Calculated properties

Cr2Ba3S6 [#167], substitutional La on the Ba site, sublattice concentration 1/12 by DFT-HSE06 (remark: not the ground state) → calculated largest Eg near the Fermi energy 1.636 eV, calculated energy gap between occupied and unoccupied states 1.636 eV, cell spin magnetic moment 25 Bohr magnetons, largest on-site spin moment 3.606 Bohr magnetons
Ag2HgI4 [I-42m] by PET-MAD-S 1.6 (machine-learned potential) → ΔHf -0.5 eV/atom
Pt4Ru5 [#139] by DFT-r2SCAN → average DOS within approximately ±0.2 eV of the Fermi level 0.851 states/eV per atom
YFBr2 [#71], sheet, 3-layer-thick film by rVV10 → electron affinity (EA) 4.0 eV
RhMo4V5(101) [#123], t_film = 11.9 Å by DFT-r2SCAN → work function φ 3.6 eV
AuNb2Ta3 [#123], neutral Nb-on-Au antisite defect, calculated in a cell of 24 atoms by DFT (LDA) → average DOS within approximately ±0.4 eV of the Fermi level 0.942 states/eV per atom
AgAuSb [#216], neutral Sb-on-Au antisite defect, 24 atoms per supercell, pure elements as reference by mBEEF (remark: doubtful: it includes the strain energy of another functional's geometry) → formation energy E_f 1.1 eV
Ag4CuAl3 [P2/m] by EAM (force field) → bulk modulus 110 GPa
ZrCaP2(11-20) [#160], t_film = 5.7 Å by DFT-r2SCAN → E_vac − E_VBM 4.0 eV
Ga4CuCo5 [#123] by DFT-PBEsol → stiffness matrix element C13 165.4 GPa, stiffness matrix element C33 277.2 GPa, stiffness matrix element C44 129.6 GPa, largest on-site spin moment 0.368 Bohr magnetons, Hill-averaged Poisson ratio 0.308, longitudinal wave speed cL in a polycrystal 5.839 km s⁻¹
BiAu3Mg2(110) [#123], t_film = 9.4 Å by DFT-r2SCAN (remark: doubtful) → average DOS within approximately ±0.2 eV of the Fermi level 0.280 states/eV per atom
cubic palladium diselenide by DFT-r2SCAN → a 6.236 angstrom
TiZr2N2(010) [#12], t_film = 4.6 Å by DFT-HSE06 (remark: doubtful: it includes the strain energy of another functional's geometry) → surface energy γ 1.7 J/m^2
ZrSc2N3, (001) film, ~10 Å slab cut parallel to {110} of the cubic parent structure, with Y occupying the outermost Sc sites by DFT-PBEsol → average nearest-neighbor distance 2.201 angstrom, vertical height h between the lowest and highest atoms 8.231 angstrom, shortest interatomic distance between a substituted site and the remainder of the film 2.262 angstrom
IrNi2CuAl4 [Pmm2], Au substituting for Ni (site 2 of 4), 25% Au by DFT-r2SCAN → average DOS within approximately ±0.4 eV of the Fermi level 0.281 states/eV per atom
TaHf2S3Se3 [#146] by r2SCAN+D3(BJ) → a 6.214 angstrom, length of lattice vector c 18.17 angstrom, crystal density 7.141 g/cc, average nearest-neighbor distance 2.530 angstrom, mean interlayer d-spacing 6.056 angstrom